amorphous indium zinc oxide (In:Zn = 1:1 in atomic ratio) with interstitial oxygen, at a site where it rests at charge 0 as a peroxide ion, with O bonded to Zn at 1.98 Å, Zn at 2.10 Å, In at 2.62 Å, and O bonded to Zn at 2.03 Å, In at 2.11 Å, Fermi level at the conduction band minimum, against ½O2 | HSE06 (remark: a learned potential made the glass; not checked against measurements, and a related check on crystals missed; one site in one model) | formation energy in charge state 0: 0.93 eV | formation energy in charge state -2: -0.04 eV